Computed values

Al$_{4}$Co$_{2}$Mn [R$\bar{3}$m]; r2SCAN; ΔE$_{f}$ -0.41 eV atom⁻¹
Rb$_{2}$GeO$_{2}$Se [C2/m]; r2SCAN+rVV10; ΔE$_{f}$ -1.62 eV atom⁻¹